Relaxed structures from a DFT study of interstitial N near the interface of amorphous HfO2 on amorphous InGaZn4O7

They can include metastable forms and reference structures, such as a clean host or a free molecule. Learned potentials proposed many of the starting structures, and made any amorphous part.

A periodic cell (Ga11Hf40In11NO157Zn44, charge +2, net moment 1 μB), relaxed in r2SCAN:
264
Lattice="11 0 0 0 11 0 0 0 26.5684" pbc="T T T"
O 4.643 8.569 0.238
N 6.023 8.607 0.335
O 10.973 7.171 0.591
O 2.942 6.532 0.671
In 1.478 2.424 0.905
O 9.515 9.485 0.936
Zn 0.05 10.73 1.047
Zn 7.591 6.652 1.181
O 6.142 5.386 1.341
O 5.363 10.951 1.347
Zn 5.819 1.828 1.392
O 1.874 9.939 1.404
O 1.289 4.42 1.466
O 6.49 8.412 1.541
Zn 2.692 8.274 1.638
In 7.673 10.425 1.642
Zn 4.414 5.932 1.998
Zn 3.49 10.947 2.018
O 10.851 1.488 2.07
Zn 10.144 7.952 2.226
O 7.744 1.359 2.38
O 2.684 1.711 2.478
O 5.414 3.124 2.69
O 8.902 4.02 2.727
Ga 9.277 2.246 2.825
Zn 6.936 4.235 2.755
O 8.519 7.079 2.775
O 4.044 7.644 2.92
Zn 1.455 5.083 3.221
Zn 5.438 8.761 3.511
O 3.448 5.277 3.626
Zn 1.004 1.734 3.708
O 0.167 6.443 3.709
O 7.026 9.872 3.71
In 3.708 3.122 3.771
O 4.122 10.408 3.949
O 10.267 9.13 3.96
In 9.075 5.639 4.166
Zn 5.848 0.352 4.375
O 1.688 3.43 4.434
O 9.969 1.809 4.566
O 7.094 4.862 4.64
O 2.178 8.338 4.613
Ga 3.498 6.884 4.694
Ga 0.409 7.902 4.808
Zn 8.304 8.83 4.768
Zn 10.221 10.902 4.78
O 1.354 0.264 5.102
O 5.008 2.035 5.099
Ga 2.804 9.996 5.153
O 5.143 7.526 5.421
Zn 6.356 3.357 5.51
O 8.288 7.17 5.707
Zn 1.061 4.653 5.898
O 10.068 4.929 5.903
Zn 9.592 3.03 6.14
Zn 6.525 6.169 6.065
O 8.927 10.318 6.136
O 2.46 6.063 6.217
O 6.059 10.83 6.362
Ga 1.223 1.356 6.639
O 0.12 7.877 6.615
O 7.785 2.397 6.729
Zn 4.717 1.233 6.828
Zn 5.372 8.978 6.763
O 0.512 3.002 6.938
O 5.375 4.58 6.869
O 3.362 9.498 6.879
Ga 7.727 0.483 6.952
O 2.878 1.121 7.411
In 9.47 6.553 7.372
Zn 3.713 5.25 7.546
Zn 10.312 9.544 7.454
Zn 1.968 7.646 7.601
O 0.057 0.361 7.668
O 7.661 5.504 8.007
O 6.339 8.305 8.321
In 6.604 3.665 8.422
O 5.253 2.037 8.514
Ga 2.685 10.467 8.469
Zn 0.648 3.885 8.736
O 10.741 5.587 8.743
O 7.707 0.264 8.756
O 3.457 6.919 8.826
O 9.411 8.38 8.772
O 1.394 9.158 8.774
O 2.618 4.155 8.888
Zn 3.323 2.362 9.217
Ga 0.234 0.941 9.427
Zn 4.645 8.356 9.455
In 6.758 6.457 9.623
O 4.204 10.254 9.592
Zn 5.749 0.574 9.67
O 2.039 0.79 9.823
O 10.667 2.609 9.813
In 7.72 9.347 9.805
O 5.337 4.911 10.009
Zn 8.286 1.371 10.424
O 7.375 3.136 10.409
In 10.96 8.966 10.363
O 10.1 10.896 10.373
In 3.285 5.531 10.461
Ga 10.31 5.933 10.476
O 6.074 8.02 10.843
O 8.457 6.136 10.884
O 4.092 2.098 11.03
O 0.589 7.12 11.051
O 6.926 10.995 11.104
Zn 5.583 3.372 11.358
O 8.957 8.88 11.508
In 3.32 10.998 11.529
Zn 8.437 4.279 11.636
O 10.438 4.564 11.725
Zn 10.781 2.638 11.774
O 1.576 9.801 11.901
O 2.299 4.602 12.077
O 3.727 6.921 12.064
Zn 2.084 7.971 12.179
Zn 9.397 10.652 12.246
O 9.09 1.622 12.292
Zn 2.759 2.677 12.398
Zn 8.312 7.398 12.551
Ga 5.178 7.972 12.57
O 4.711 9.758 12.569
Zn 6.374 10.801 12.948
O 1.03 1.831 12.967
Zn 0.569 5.46 13.08
O 5.145 4.026 13.153
O 3.716 0.959 13.448
O 6.553 7.039 13.404
O 8.186 4.123 13.559
Zn 3.492 5.127 13.61
Zn 1.035 10.885 13.688
O 6.545 1.633 13.777
O 1.391 7.133 13.768
Ga 8.275 2.292 13.862
O 9.563 6.673 13.871
O 10.207 9.992 13.87
Zn 6.485 5.1 13.961
Zn 10.745 8.143 14.32
O 7.159 9.597 14.273
O 2.958 3.223 14.4
O 10.936 4.282 14.635
Zn 4.072 10.277 14.592
Hf 4.81 2.248 14.669
O 4.516 8.225 14.704
O 2.176 9.741 14.862
Hf 1.138 2.705 14.98
O 9.32 1.544 15.18
Hf 9.281 5.27 15.331
O 3.111 5.774 15.417
Hf 2.574 7.731 15.404
Hf 8.739 10.338 15.361
Hf 6.507 7.857 15.512
O 0.98 0.874 15.606
O 7.262 5.907 15.599
O 4.754 0.701 16.007
O 5.117 3.785 16.027
O 0.641 7.958 16.147
O 8.469 8.354 16.095
O 8.195 3.774 16.226
O 7.523 0.48 16.523
O 10.24 10.016 16.619
O 1.836 3.32 16.81
Hf 1.303 10.29 16.857
O 5.369 6.577 16.998
O 5.871 9.112 17.001
Hf 3.388 4.642 17.088
O 9.806 6.033 17.122
Hf 8.727 2.074 17.207
O 2.89 8.792 17.174
Hf 6.588 4.728 17.349
Hf 10.09 8.044 17.447
Hf 5.835 0.078 17.644
O 1.942 0.694 18.096
O 10.251 3.521 18.057
Hf 4.456 7.943 18.162
O 10.15 1.043 18.29
O 7.234 2.882 18.316
O 2.945 6.232 18.282
Hf 0.908 2.308 18.506
O 4.877 4.283 18.489
O 0.314 9.403 18.646
O 7.676 5.857 18.748
O 8.728 8.672 18.89
O 7.484 0.301 18.985
O 4.717 9.89 18.957
O 5.071 1.508 19.2
O 2.304 3.801 19.226
Hf 9.572 5.108 19.161
O 0.266 6.854 19.313
Hf 9.349 10.612 19.546
O 5.587 7.378 19.8
Hf 1.842 5.7 20.027
Hf 4.169 3.238 20.069
Hf 7.638 7.6 20.186
Hf 7.189 2.002 20.276
O 8.625 3.651 20.366
Hf 1.044 8.785 20.369
O 0.613 2.01 20.522
Hf 4.333 10.981 20.543
O 2.733 7.588 20.587
O 2.378 10.313 20.596
O 10.939 4.677 20.726
O 8.955 1.131 20.829
O 8.985 6.391 20.915
O 10.859 10.366 21.048
O 5.875 3.416 21.117
O 3.315 1.683 21.192
O 3.569 5.051 21.16
O 8.367 9.503 21.269
O 6.154 0.518 21.4
Hf 9.98 2.747 21.551
Hf 4.67 7.371 21.634
Hf 1.559 0.739 21.835
O 4.729 9.415 21.831
O 6.734 7.914 22.072
O 10.909 8.014 22.085
O 1.361 5.996 22.315
Hf 10.218 5.895 22.425
Hf 6.694 9.963 22.529
O 7.87 2.56 22.676
O 5.708 5.903 22.695
Hf 9.914 9.894 22.859
O 10.815 1.171 22.964
O 1.746 3.318 23.014
Hf 6.52 4.087 22.956
O 1.533 9.769 23.029
Hf 2.942 4.779 23.098
O 10.278 3.955 23.188
O 3.504 7.199 23.335
O 8.249 5.529 23.442
Hf 1.488 7.755 23.482
O 8.261 10.904 23.497
O 4.588 3.585 23.653
O 2.329 1.027 23.8
O 8.782 8.325 23.843
Hf 7.079 7.112 24.078
O 5.667 0.841 24.252
O 5.988 9 24.332
Hf 0.481 2.538 24.497
O 10.969 6.786 24.528
Hf 7.777 1.533 24.58
Hf 3.941 2.036 24.833
O 10.78 9.669 24.806
Zn 9.076 4.206 24.881
O 2.441 5.665 24.914
O 7.135 3.588 24.957
Hf 1.798 10.49 25.026
O 9.516 2.145 25.126
O 5.583 6.185 25.29
O 2.323 8.512 25.257
Hf 3.839 7.1 25.446
O 2.28 2.966 25.637
O 10.879 4.197 25.722
Hf 9.806 8.12 25.686
O 3.608 0.133 25.806
Hf 5.528 10.443 25.765
O 8.153 6.989 25.946
O 0.749 0.89 26.089
O 7.345 0.255 26.216
Zn 5.865 4.4 26.224
O 4.978 2.673 26.414
Hf 1.041 5.625 26.437

A periodic cell (Ga11Hf40In11NO157Zn44, charge +2, net moment 1 μB), relaxed in r2SCAN:
264
Lattice="11 0 0 0 11 0 0 0 26.5684" pbc="T T T"
O 4.485 8.584 0.145
O 10.898 7.146 0.548
O 2.941 6.498 0.639
O 7.047 8.678 0.715
In 1.482 2.541 0.839
O 9.752 9.565 0.978
Zn 0.212 10.819 1.103
Zn 5.918 1.703 1.366
O 6.063 5.341 1.367
Zn 2.914 8.365 1.436
O 1.294 4.503 1.459
O 1.919 9.963 1.475
O 5.287 10.802 1.503
Zn 7.278 6.733 1.569
In 7.983 10.527 1.63
O 10.888 1.605 2.034
Zn 4.336 5.962 1.964
Zn 3.386 0.081 2.075
Zn 10.21 7.96 2.222
O 7.821 1.452 2.342
O 2.66 1.841 2.448
O 5.426 3.02 2.648
O 8.89 4.123 2.709
Ga 9.336 2.364 2.809
Zn 6.909 4.155 2.787
O 8.478 7.271 2.867
O 4.243 7.729 2.886
Zn 5.341 9.234 2.896
Zn 1.457 5.153 3.223
O 7.062 9.928 3.542
O 3.455 5.365 3.623
Zn 1.02 1.824 3.708
O 0.131 6.511 3.66
In 3.742 3.184 3.767
O 10.301 9.178 3.946
O 4.096 10.547 3.971
In 9.054 5.699 4.19
Zn 5.877 0.381 4.392
O 1.722 3.508 4.433
O 9.996 1.868 4.538
O 7.08 4.884 4.632
O 2.235 8.358 4.57
Zn 8.276 8.795 4.622
Ga 3.605 6.972 4.674
Ga 0.451 7.949 4.784
Zn 10.223 10.944 4.762
O 1.355 0.309 5.082
O 5.027 2.081 5.104
Ga 2.806 10.029 5.153
Zn 6.383 3.379 5.555
O 8.292 7.201 5.706
O 5.092 7.408 5.673
Zn 1.081 4.692 5.92
O 10.08 4.961 5.891
Zn 9.607 3.062 6.145
Zn 6.541 6.16 6.132
O 8.912 10.344 6.083
O 2.442 6.099 6.228
O 6.071 10.849 6.341
Ga 1.229 1.374 6.636
O 0.136 7.918 6.585
O 7.81 2.414 6.729
Zn 4.721 1.265 6.821
Zn 5.394 8.991 6.75
Ga 7.741 0.499 6.943
O 0.515 3.021 6.931
O 5.372 4.532 6.906
O 3.362 9.534 6.872
O 2.882 1.149 7.412
In 9.484 6.587 7.364
Zn 10.283 9.566 7.398
Zn 3.725 5.302 7.517
Zn 1.998 7.667 7.576
O 0.064 0.366 7.659
O 7.647 5.536 7.988
O 6.367 8.353 8.344
O 5.263 2.029 8.523
In 6.596 3.676 8.457
Ga 2.695 10.484 8.465
O 7.726 0.28 8.748
Zn 0.663 3.898 8.736
O 10.723 5.587 8.739
O 9.431 8.403 8.749
O 3.483 6.93 8.838
O 1.43 9.155 8.777
O 2.627 4.172 8.887
Zn 3.332 2.379 9.215
Ga 0.239 0.948 9.418
Zn 4.656 8.376 9.453
In 6.756 6.479 9.624
O 4.209 10.269 9.596
Zn 5.761 0.569 9.668
O 2.042 0.8 9.82
O 10.675 2.617 9.809
In 7.737 9.362 9.795
O 5.354 4.918 10.032
In 10.976 8.972 10.332
Zn 8.297 1.378 10.418
O 7.381 3.139 10.423
O 10.11 10.9 10.367
In 3.294 5.537 10.459
Ga 10.311 5.938 10.473
O 8.457 6.142 10.879
O 6.068 8.024 10.857
O 4.089 2.111 11.036
O 0.59 7.128 11.039
O 6.939 10.998 11.101
Zn 5.584 3.374 11.375
In 3.32 0.008 11.527
O 8.966 8.88 11.496
Zn 8.438 4.292 11.643
O 10.438 4.57 11.726
Zn 10.785 2.643 11.77
O 1.579 9.809 11.904
O 2.3 4.608 12.082
O 3.721 6.915 12.086
Zn 2.079 7.975 12.169
Zn 9.409 10.65 12.237
O 9.097 1.623 12.288
Zn 2.757 2.684 12.403
Zn 8.306 7.407 12.543
Ga 5.171 7.975 12.571
O 4.709 9.765 12.575
Zn 6.376 10.802 12.941
O 1.027 1.843 12.978
Zn 0.58 5.453 13.076
O 5.146 4.03 13.17
O 6.55 7.042 13.408
O 3.711 0.969 13.451
O 8.188 4.125 13.566
Zn 3.493 5.141 13.616
Zn 1.032 10.897 13.687
O 6.541 1.633 13.774
O 1.379 7.137 13.76
Ga 8.272 2.291 13.851
O 9.544 6.681 13.878
O 10.204 10 13.872
Zn 6.488 5.105 13.969
Zn 10.734 8.146 14.308
O 7.157 9.599 14.275
O 2.961 3.233 14.409
O 10.939 4.289 14.643
Zn 4.068 10.284 14.588
Hf 4.809 2.256 14.675
O 4.508 8.226 14.706
O 2.169 9.755 14.868
Hf 1.145 2.717 14.992
O 9.304 1.544 15.178
Hf 9.28 5.275 15.335
O 3.102 5.782 15.433
Hf 2.561 7.738 15.39
Hf 8.733 10.349 15.36
Hf 6.506 7.859 15.504
O 0.965 0.888 15.62
O 7.26 5.911 15.609
O 4.752 0.7 16.006
O 5.117 3.785 16.046
O 0.625 7.96 16.138
O 8.457 8.361 16.106
O 8.194 3.782 16.238
O 7.522 0.482 16.539
O 10.226 10.021 16.624
O 1.839 3.335 16.828
Hf 1.291 10.286 16.855
O 5.361 6.556 17.003
O 5.864 9.105 16.993
Hf 3.391 4.661 17.111
O 9.796 6.029 17.133
Hf 8.727 2.082 17.206
O 2.877 8.771 17.171
Hf 6.589 4.727 17.363
Hf 10.073 8.039 17.439
Hf 5.826 0.072 17.643
O 1.934 0.687 18.095
O 10.239 3.521 18.086
Hf 4.453 7.934 18.148
O 10.136 1.038 18.295
O 7.239 2.868 18.33
O 2.952 6.226 18.338
Hf 0.906 2.301 18.511
O 4.88 4.277 18.51
O 0.309 9.377 18.632
O 7.673 5.852 18.779
O 8.737 8.647 18.926
O 4.697 9.879 18.939
O 7.467 0.265 19.005
O 5.069 1.493 19.197
Hf 9.562 5.101 19.197
O 2.295 3.782 19.261
O 0.252 6.818 19.345
Hf 9.337 10.606 19.539
O 5.589 7.402 19.801
Hf 4.174 3.221 20.082
Hf 1.817 5.654 20.086
Hf 7.628 7.61 20.227
Hf 7.185 1.974 20.284
O 8.611 3.628 20.407
Hf 1.027 8.752 20.36
O 0.602 1.975 20.516
Hf 4.311 10.957 20.527
O 2.354 10.292 20.561
O 2.697 7.554 20.662
O 8.952 1.104 20.846
O 10.917 4.654 20.755
O 8.936 6.376 21.002
O 10.842 10.323 21.044
O 5.876 3.37 21.134
O 3.304 1.655 21.18
O 3.572 5.023 21.21
O 8.329 9.491 21.31
O 6.122 0.503 21.412
Hf 9.993 2.723 21.562
Hf 4.632 7.334 21.612
Hf 1.556 0.703 21.83
O 4.667 9.406 21.842
O 6.668 7.971 22.113
O 10.932 7.971 22.078
O 1.367 5.912 22.334
Hf 10.2 5.885 22.503
O 5.796 5.852 22.588
O 7.845 2.477 22.72
Hf 6.544 10.023 22.661
Hf 9.827 9.817 22.786
O 10.817 1.131 22.954
O 1.713 3.228 22.95
Hf 6.531 4.004 22.985
O 1.61 9.71 23.017
Hf 2.916 4.671 23.143
O 10.274 3.916 23.213
O 3.577 7.223 23.351
Hf 1.554 7.697 23.443
O 4.608 3.492 23.645
O 8.249 5.438 23.572
O 8.236 10.792 23.596
O 2.363 0.973 23.783
O 8.828 8.134 23.812
Hf 7.01 7.031 23.931
O 5.685 0.573 24.231
O 5.927 8.846 24.442
Hf 0.515 2.459 24.484
O 10.977 6.74 24.51
Hf 7.759 1.451 24.648
Hf 4.016 1.898 24.824
O 10.759 9.707 24.751
Zn 9.113 4.071 24.911
O 2.452 5.672 24.87
O 7.138 3.489 25.001
Hf 1.819 10.43 24.996
O 9.528 2.054 25.139
O 5.603 6.07 25.221
O 2.178 8.42 25.27
Hf 3.928 7.154 25.456
O 2.377 2.925 25.56
Hf 9.905 8.203 25.636
O 10.963 4.106 25.745
O 3.633 0.039 25.802
Hf 5.478 10.209 25.969
O 0.823 0.887 26.062
O 7.992 7.009 26.149
Zn 5.848 4.332 26.228
N 7.793 8.376 26.232
O 7.243 0.306 26.342
O 5.041 2.54 26.403
Hf 1.058 5.667 26.384

A periodic cell (Ga11Hf40In11NO157Zn44, charge +2, net moment 1 μB), relaxed in r2SCAN:
264
Lattice="11 0 0 0 11 0 0 0 26.5684" pbc="T T T"
O 4.632 8.61 0.29
O 6.775 8.927 0.523
O 0.001 7.178 0.595
O 2.964 6.506 0.672
In 1.442 2.427 0.899
O 9.547 9.505 0.911
Zn 7.519 6.667 1.095
N 5.737 8.267 1.057
Zn 0.071 10.724 1.062
Zn 5.435 1.844 1.334
O 6.135 5.357 1.34
O 1.859 9.922 1.448
O 5.289 10.976 1.403
O 1.285 4.421 1.467
Zn 2.65 8.24 1.601
In 7.747 10.518 1.659
Zn 4.413 5.905 2.029
O 10.807 1.475 2.096
Zn 3.43 10.906 2.11
Zn 10.112 7.95 2.206
O 2.672 1.725 2.472
O 5.343 3.155 2.63
O 8.882 3.961 2.744
Zn 6.925 4.176 2.726
O 8.455 7.078 2.686
O 7.736 1.204 2.858
O 3.959 7.62 2.941
Ga 9.272 2.206 2.971
Zn 1.435 5.076 3.226
Zn 5.363 8.726 3.497
O 6.992 9.687 3.569
Zn 1.013 1.728 3.709
O 3.431 5.264 3.655
O 0.134 6.447 3.687
In 3.695 3.123 3.815
O 10.253 9.121 3.938
O 4.157 10.413 3.971
In 9.034 5.645 4.125
Zn 6.01 0.392 4.213
O 1.673 3.43 4.446
O 7.062 4.855 4.602
O 10.064 1.808 4.657
Ga 3.463 6.875 4.721
O 2.165 8.343 4.679
Zn 8.286 8.813 4.723
Ga 0.392 7.901 4.796
Zn 10.249 10.88 4.792
O 1.376 0.255 5.102
O 5.044 2.033 5.054
Ga 2.833 10.001 5.169
O 5.118 7.514 5.419
Zn 6.374 3.349 5.513
O 8.27 7.152 5.67
Zn 1.041 4.652 5.904
O 10.05 4.932 5.873
Zn 6.501 6.161 6.029
O 8.924 10.292 6.108
Zn 9.605 3.043 6.191
O 2.437 6.052 6.239
O 6.112 10.832 6.247
Ga 1.223 1.368 6.626
O 0.091 7.862 6.603
O 7.798 2.4 6.728
Zn 5.414 8.998 6.72
Zn 4.731 1.181 6.757
Ga 7.74 0.479 6.923
O 5.377 4.581 6.86
O 3.428 9.543 6.884
O 0.523 3.016 6.965
In 9.457 6.543 7.348
O 2.888 1.14 7.387
Zn 10.308 9.541 7.443
Zn 3.717 5.244 7.55
O 0.047 0.369 7.648
Zn 1.922 7.601 7.621
O 7.669 5.49 8.002
O 6.346 8.31 8.297
In 6.6 3.653 8.413
Ga 2.698 10.469 8.45
O 5.262 2.01 8.459
O 7.707 0.254 8.729
O 10.754 5.6 8.729
O 1.394 9.159 8.739
Zn 0.667 3.895 8.756
O 3.45 6.913 8.825
O 9.411 8.376 8.763
O 2.633 4.152 8.895
Zn 3.341 2.35 9.177
Ga 0.237 0.945 9.407
Zn 4.648 8.355 9.416
Zn 5.755 0.57 9.643
In 6.765 6.454 9.606
O 4.208 10.251 9.589
O 2.041 0.782 9.798
O 10.671 2.611 9.81
In 7.724 9.345 9.79
O 5.346 4.907 9.997
In 10.967 8.973 10.347
Zn 8.292 1.366 10.408
O 7.379 3.129 10.399
O 10.103 10.9 10.356
In 3.298 5.527 10.462
Ga 10.313 5.941 10.462
O 6.074 8.017 10.819
O 8.461 6.138 10.875
O 4.097 2.096 11.005
O 0.593 7.128 11.04
O 6.929 10.996 11.085
Zn 5.589 3.365 11.351
O 8.961 8.884 11.498
In 3.329 10.998 11.513
Zn 8.442 4.28 11.624
O 10.444 4.571 11.713
Zn 10.787 2.642 11.768
O 1.583 9.804 11.89
O 2.303 4.601 12.076
O 3.732 6.918 12.066
Zn 2.088 7.973 12.174
Zn 9.406 10.654 12.235
O 9.095 1.623 12.28
Zn 2.77 2.675 12.387
Zn 8.319 7.402 12.543
Ga 5.188 7.973 12.544
O 4.718 9.756 12.564
Zn 6.38 10.802 12.932
O 1.037 1.837 12.962
O 5.152 4.028 13.144
Zn 0.573 5.464 13.073
O 3.727 0.964 13.432
O 6.555 7.046 13.395
O 8.192 4.129 13.55
Zn 3.499 5.131 13.604
Zn 1.041 10.892 13.682
O 6.551 1.633 13.766
Ga 8.279 2.297 13.847
O 1.394 7.139 13.766
O 9.565 6.684 13.872
O 10.212 9.999 13.863
Zn 6.491 5.105 13.955
Zn 10.752 8.151 14.316
O 7.16 9.605 14.27
O 2.966 3.223 14.397
O 10.94 4.291 14.633
Zn 4.079 10.28 14.583
Hf 4.818 2.249 14.664
O 4.519 8.233 14.713
O 2.181 9.748 14.859
Hf 1.144 2.713 14.973
O 9.318 1.551 15.171
Hf 9.287 5.282 15.333
O 3.118 5.781 15.409
Hf 2.579 7.739 15.405
Hf 8.74 10.35 15.353
Hf 6.504 7.865 15.508
O 0.984 0.883 15.601
O 7.264 5.918 15.594
O 4.761 0.703 16.003
O 5.124 3.791 16.017
O 0.644 7.969 16.149
O 8.468 8.369 16.099
O 8.201 3.789 16.225
O 7.529 0.484 16.527
O 10.244 10.03 16.611
O 1.84 3.33 16.806
Hf 1.308 10.299 16.854
O 5.372 6.579 17.004
O 5.872 9.113 17.004
Hf 3.397 4.645 17.076
O 9.813 6.049 17.127
Hf 8.733 2.085 17.198
O 2.895 8.796 17.178
Hf 6.592 4.736 17.349
Hf 10.086 8.065 17.441
Hf 5.84 0.077 17.646
O 10.254 3.531 18.049
O 1.943 0.708 18.089
Hf 4.458 7.942 18.172
O 10.147 1.054 18.291
O 7.237 2.876 18.309
O 2.953 6.23 18.277
Hf 0.91 2.319 18.503
O 4.878 4.276 18.48
O 0.31 9.421 18.645
O 7.675 5.854 18.747
O 8.737 8.681 18.906
O 7.485 0.29 18.993
O 4.729 9.889 18.967
O 5.078 1.504 19.205
O 2.306 3.8 19.231
Hf 9.565 5.114 19.16
O 0.296 6.882 19.336
Hf 9.358 10.62 19.548
O 5.603 7.396 19.816
Hf 1.862 5.703 20.027
Hf 4.173 3.237 20.065
Hf 7.644 7.635 20.216
Hf 7.193 1.996 20.269
O 8.632 3.651 20.358
Hf 1.047 8.773 20.361
O 0.615 2.011 20.52
O 2.76 7.598 20.573
O 2.383 10.311 20.571
Hf 4.341 10.979 20.551
O 10.944 4.687 20.721
O 8.96 1.13 20.833
O 8.995 6.408 20.904
O 5.89 3.425 21.093
O 10.867 10.357 21.053
O 3.32 1.677 21.198
O 3.586 5.057 21.151
O 8.361 9.522 21.299
O 6.161 0.523 21.415
Hf 9.983 2.748 21.551
Hf 4.673 7.395 21.645
Hf 1.557 0.721 21.817
O 4.722 9.437 21.876
O 6.727 7.948 22.104
O 10.913 8.018 22.098
O 1.385 6.01 22.31
Hf 10.239 5.896 22.407
Hf 6.673 9.998 22.597
O 7.882 2.566 22.668
O 5.709 5.913 22.701
Hf 6.543 4.096 22.924
Hf 9.898 9.899 22.86
O 10.818 1.166 22.955
O 1.78 3.34 23.025
O 1.596 9.76 23.02
Hf 2.979 4.797 23.098
O 10.301 3.958 23.183
O 3.514 7.212 23.348
O 8.265 5.529 23.392
Hf 1.492 7.764 23.494
O 4.613 3.563 23.607
O 8.268 10.909 23.556
O 2.306 1.027 23.787
O 8.782 8.333 23.862
Hf 7.097 7.099 24.072
O 5.696 0.774 24.252
O 6.021 8.982 24.427
Hf 0.5 2.538 24.482
O 10.986 6.771 24.538
Hf 7.785 1.577 24.598
Hf 3.939 2.001 24.754
O 10.821 9.624 24.773
O 7.148 3.622 24.938
Zn 9.1 4.244 24.879
O 2.48 5.659 24.923
Hf 1.818 10.482 25.022
O 9.536 2.162 25.119
O 5.608 6.217 25.308
O 2.334 8.508 25.283
Hf 3.858 7.118 25.463
O 2.285 2.918 25.629
O 10.907 4.191 25.719
Hf 9.816 8.105 25.689
O 3.652 0.097 25.762
O 8.223 6.86 25.897
Hf 5.586 10.433 25.852
O 0.756 0.863 26.097
Zn 5.868 4.421 26.198
O 7.311 0.468 26.32
O 4.924 2.736 26.319
Hf 1.06 5.627 26.43
